Calculated properties

compound	case	theory	remark	(d_1,2 − d_bulk)/d_bulk for cation planes numbered from the face with higher E_vac [%]	(d_2,3 − d_bulk)/d_bulk for cation planes numbered from the face with higher E_vac [%]	(d_3,4 − d_bulk)/d_bulk for cation planes numbered from the face with higher E_vac [%]	(d_4,5 − d_bulk)/d_bulk for cation planes numbered from the face with higher E_vac [%]	(d_5,6 − d_bulk)/d_bulk for cation planes numbered from the face with higher E_vac [%]	(d_6,7 − d_bulk)/d_bulk for cation planes numbered from the face with higher E_vac [%]
unsupported (011) nanosheet comprising 8 cationic layers of antipolar Pbca-Hf0.5Zr0.5O2	indexed on a 10.0 × 5.2 × 5.1 Å cell, Hf and Zr in alternate planes, with 3 H2O taken up on each face per 73 Å² cell	r2SCAN+rVV10	not checked against measurements; sensitive to the arrangement of H	-4.2	2.4	-0.9	0.7	-0.8	2.1